[rSCAN] chromium(II,III) fluoride in C2/c: calculated band gap = 0.6 eV
[AM05] rock-salt RbBr in Fm-3m: calculated band gap = 4.4 eV; vs expt.: band gap = 7.7 eV (single crystal)
[PBE+D3(BJ)] ReS8Ti3 in Pmm2: calculated band gap = 0.0 eV
[HSE06@PBE] Ga2BP3 in Imm2, +3% biaxial strain in the (001) plane: calculated band gap = 1.4 eV
[DFT (PBEsol)] Mg2ZrTiO6 in I4/m: calculated band gap = 2.5 eV
[DFT (PBE)] ordered InP0.75Sb0.25 in Amm2, +1.2% uniaxial strain along [010]: calculated band gap = 0.0 eV
[HSE06@PBE] I2Li4Se2Sr in P4/mmm: calculated band gap = 3.1 eV
[HSE03] HfN2W in P3m1: calculated band gap = 0.0 eV
[PBE0@PBE] BaCaO6Zr2 in P4/mmm: calculated band gap = 5.8 eV
[SCAN] O6SnSr2Ti in P4/mmm: calculated band gap = 3.3 eV
[HSE03] ordered Mg0.5Zn0.5Br2, nanosheet: calculated band gap = 4.7 eV
[HSE06@PBE] KNbO2S in P4mm, +4.5% biaxial strain in the (001) plane, other dimensions held: calculated band gap = 3.3 eV